Computed values

Task: estimate the r2SCAN result for CGe2Mo2Y2 (space group C2/m).
Answer: volume 18 Å³ per atom

Task: estimate the PBEsol result for Cd4SeTe4Zn (space group R3m).
Answer: volume 32 Å³ per atom

Task: estimate the r2SCAN result for Nb3TlV2 (space group Cmmm).
Answer: volume 17 Å³ per atom

Task: estimate the r2SCAN result for C2SeSnTi4 (space group P-6m2).
Answer: volume 14 Å³ per atom

Q: What does PET-OMAD-S (machine-learned potential) give for VW3 (space group Immm)?
A: The volume is 15 Å³ per atom.

Task: estimate the PBEsol result for HfSe8Zr3 (space group P1).
Answer: volume 22 Å³ per atom

Q: What does HSE06 give for I5Li2Rb3 (space group Immm)?
A: The volume is 39 Å³ per atom.

Task: estimate the r2SCAN result for PtTe2Ti6 (space group P-62m).
Answer: volume 18 Å³ per atom